First-principles data

Task: estimate the r2SCAN result for the (110) face of MgSc3Fe2 in P4/mmm (slab thickness = 6.6 Å).
Answer: specific surface energy 1.23 J m⁻²